DFT results

compound & system & theory & remark & result \\
\hline
amorphous InGaZnO$_{4}$ bearing 6.9 OH groups per square nanometer & surface Zn atom (bonded to 3 O, and to O of the adsorbate; 3.4 Å below the adsorbate-free surface's top heavy atom) beside the adsorbed product of the step O-Zr(NEtMe)3* + H2O → O-Zr(NEtMe)2(OH)* + HNEtMe (earlier: Zr(NEtMe)4 binds at O-H and loses NEtMe as HNEtMe), adsorbed at an areal density of 0.86/nm² & r²SCAN on r²SCAN+rVV10 geometries & one small patch, and a learned potential made the glass; the surface is metastable, as it has a lower form; the product may have lower forms & Q$_{Bader}$ of Zn (ground state) 1.30 e; Bader atomic charge q(Zn) in the core-hole final state, hole charge counted 1.90 e \\
wurtzite ZnO & nearest-neighbor V$_{\mathrm{O}}$–S$_{\mathrm{O}}$ pair, q = 0 & r2SCAN & - & net Bader charge of one zinc atom located 1.2 Å from the centre of the defect 0.79 e; net Bader charge of one zinc atom located 2.0 Å from the centre of the defect 1.09 e; mean QTAIM charge q(O) of 2 atoms 2.8 Å from the centre of the defect -1.26 e; mean QTAIM charge q(Zn) of 2 atoms 2.8 Å from the centre of the defect 1.19 e; mean QTAIM charge q(Zn) of 2 atoms 2.9 Å from the centre of the defect 0.93 e; mean QTAIM charge q(O) of 2 atoms 3.5 Å from the centre of the defect -1.27 e \\